DFT results

PBEsol run on Al₃In₂As₅ (R3m, rhombohedral), under biaxial strain of -4.5% in the (0001) plane finished: strain normal to the (0001) plane = 2.723 %
PBEsol run on NbNaSe₂ (P6₃/mmc, hexagonal), under biaxial strain of +1.2% in the (0001) plane finished: strain normal to the (0001) plane = -0.807 %